DFT results

- Ti2TaNi2Al11 (space group #99): EAM (force field) bulk modulus 73 GPa
- TiMoN2 (space group #164): GGA-PBEsol bulk modulus 335 GPa
- BaFe2TiO6 (space group #146): rigid-ion Morse (force field) bulk modulus 153 GPa
- YScN2 (space group #8): PET-MAD-S 1.6+D3(BJ) (machine-learned potential) bulk modulus 165 GPa
- InGa2P3 (space group #119): SevenNet-0 (machine-learned potential) bulk modulus 69 GPa
- Ti4Hf2CN (space group P-3m1): PET-OMat-S (machine-learned potential) bulk modulus 124 GPa
- Na2MgSiO4 (space group #20): MACE-MPA-0 (machine-learned potential) bulk modulus 68 GPa
- Pt2Ga3Sn (space group #160): PET-MAD-S 1.6 (machine-learned potential) bulk modulus 102 GPa
- Pd2Na (space group #194): PET-MAD-S 1.6 (machine-learned potential) bulk modulus 85 GPa
- Ni2Al5 (space group #194): EAM (force field) (remark: doubtful: it relaxed to a cell whose proportions differ from the given one's by over 8%) bulk modulus 86 GPa
- Cu2BrI (space group Pmc21): GFN1-xTB (tight binding) bulk modulus 51 GPa
- Cd4Mg2S3Se3 (space group #156): PET-OMat-S (machine-learned potential) bulk modulus 49 GPa